Simulation summary

1. YSb [P63/mmc, no. 194]: r²SCAN+rVV10 mass density 5.96 g/cm3, energy relative to competing phases 200 meV per atom, energy of cohesion 4.77 eV atom⁻¹, DOS at E_F 0.26 per eV per atom [experimental value: YSb (Fm-3m): cohesive energy 911 kJ/mol (heats of formation); YSb (cubic, Fm-3m): density 5.97 g/cm³]
2. SbF3 [C2/m, no. 12]: r²SCAN+rVV10 E_f -2.39 eV atom⁻¹ [experimental value: SbF3 (orthorhombic, Ama2): formation enthalpy -915.5 kJ/mol (298 K)]
3. NbBeB [P-6m2, no. 187]: r2SCAN mass density 6.20 g/cm3, energy of cohesion 6.19 eV atom⁻¹, DOS at E_F 0.08 per eV per atom
4. NbRu3C [Pm-3m]: r²SCAN+rVV10 E_f -0.05 eV atom⁻¹